crystal & symmetry & system & functional & remark & result \\
\hline
tetragonal molybdenum disilicide & I4/mmm & P bound to the Si vacancy, 5 Mo and 9 Si around the phosphorus atom & r²SCAN & - & shortest P-Mo distance 2.55 Å; shortest P-Si distance 2.59 Å; distance of P from the nearest ideal Si site (a vacated one) 0.04 Å \\
Si-H bond of Si(SiH$_{3}$)$_{2}$F-H, a cluster model of Si, cleaved in water by OH⁻ with N(CH$_{3}$)$_{4}$⁺ & - & 3 extra explicit H2O, [preassociated etchant] = 1 M, associative mechanism & r²SCAN-D4/SMD//B3LYP-D4 & this method missed its lab check; no saddle was found, so a constrained structure stands in for it & Gibbs energy of the first transition state relative to the separated reactants (Si-O forms and H transfer, 25 °C) 23.9 kJ/mol \\
amorphous In-Ga-Zn oxide (In:Ga:Zn = 4:1:1) & - & O atom (bonded to 2 In and 1 Ga; 3.18 Å from the defect) at an O vacancy (charge 0; the missing O was bonded to 4 In; nearest metals In at 2.0 Å, In at 2.1 Å, In at 2.5 Å, In at 2.7 Å and Ga at 3.4 Å) & LAK on r²SCAN geometries & such values missed their lab check; a learned potential made the glass & quadrupole coupling C_Q of ¹⁷O 5.07 MHz \\
rutile germanium dioxide & - & Pd substitutional on Ge (Pd$_{Ge}$) & DD-RSH-CAM & - & emission width at 300 K (hole capture at charge -1) 0.75 eV \\
gas-phase dissociative ionization e⁻ + La(SMe)3 → La(SMe)2 + SMe⁺ (rearranged) + 2 e⁻ & - & - & r²SCAN-D4//ωB97X-D3(BJ) & not checked against measurements & thermochemical threshold energy at 0 K 11.71 eV \\
SiO2 on Si(111) & - & Si atom (bonded to 1 H at 1.70 Å and 4 Si at 2.33 to 2.53 Å; bonded to the added H; 7.9 Å into the Si from the interface) at interstitial H (charge -1; 8.5 Å into the Si from the interface) in a stack & PBEsol ΔSCF on HSE06 geometries & atoms' shifts narrowly missed their lab check; one small model of the interface; the frozen core made Si's shifts 12% too large in test molecules & core-level Si 2p binding-energy shift (relative to the mean line inside the Si without the defect) -0.47 eV; initial-state part of the Si 2p shift (relative to the mean line inside the Si without the defect) -0.49 eV; final-state (screening) part of the Si 2p shift (relative to the mean line inside the Si without the defect) 0.02 eV \\
tetragonal Ta$_{4}$N$_{3}$ & I4/mmm & Cd substitutional on Ta (Cd$_{Ta}$), rocksalt superstructure with ordered vacancies, minimum over the inequivalent sites & r²SCAN & - & Bader charge of Cd 0.61 e; magnetic moment of Cd 0 μB; relaxation volume 4.1 Å³; shortest Cd-N distance 2.32 Å; shortest Cd-Ta distance 2.80 Å \\
the reaction Rh(hfac)(CO)2* → Rh(CO)2* + hfac* on Rh(211) precovered with 10.1 H per nm² & - & 1.78 nm² cell, hfac: hexafluoroacetylacetonate & harmonic transition-state theory on rev-vdW-DF2 & this method missed its lab check on clean surfaces' barriers; the barrier may be far too high, as the path may not begin at the reactant's lowest pose; DFT didn't follow the whole path; may be too fast, as any rise to the separated fragments isn't counted & log10 of the forward rate constant in s⁻¹ (200 °C) 2.7; log10 of the forward rate constant in s⁻¹ (300 °C) 4.6; log10 of the forward rate constant in s⁻¹ (400 °C) 6.0; log10 of the reaction probability per collision from the gas (300 °C, if the layer doesn't block it) 0.0 \\
Fe dissolved interstitially in amorphous silicon nitride SiN:H with 20% H & - & total charge 0, sample mean over the set of cells & r²SCAN+rVV10 on r²SCAN geometries & not checked against measurements; the glass is a bond-switching model; the glass settles at the lowest site, which raises the barrier; a lower path may be missing; the guest binds to a flaw of the glass in some cells & barrier to migrate 10 Å from its lowest site 2.67 eV \\
β-Si3N4(0001) with 6.0 NH2 and 6.0 NH per nm² & - & band of the antisymmetric C-H stretch of CH3 bonded to N (the lower in wavenumber of 2 such; 2 modes per cell) at the reacting site after the step N-H* + Mo(NtBu)2(NMe2)2 → N-Mo(NtBu)2(NMe2)* + HNMe2, 1.5 nm² cell & r²SCAN+rVV10 & the product may have lower forms & mean length of the stretching bonds 1.100 Å; Cartesian force constant between the bond's two atoms (along the bond) 27.7 eV/Å² \\
amorphous Ga-Zn oxide (Ga:Zn = 1:5) & - & Zn atom (bonded to 4 O; 2.80 Å from the defect) at interstitial H (charge -1; as a hydroxyl; nearest metals Ga at 2.4 Å, Zn at 2.4 Å, Zn at 2.8 Å, Zn at 3.0 Å and Zn at 3.1 Å) & r²SCAN & such values missed their lab check; a learned potential made the glass; metals trap two of the electrons, and in HSE06 such forms are almost never as stable as charge +1; includes a lasting rearrangement of the glass & quadrupole coupling C_Q of ⁶⁷Zn 8.7 MHz; field-gradient asymmetry η 0.40 \\
bare TiN(100) & - & surface Ti atom (bonded to 5 N, and to Si of the adsorbate; 0.1 Å below the adsorbate-free surface's top heavy atom) beside intact adsorbed SiCl2, coverage 0.86 per nm² & RPBE ΔSCF on r²SCAN+rVV10 geometries & its lab check passed, but had no case like this; its calibration, in a metal, may not carry over & core-level Ti 2p3/2 binding energy (from the Fermi level, calibrated to one measured line) 454.61 eV \\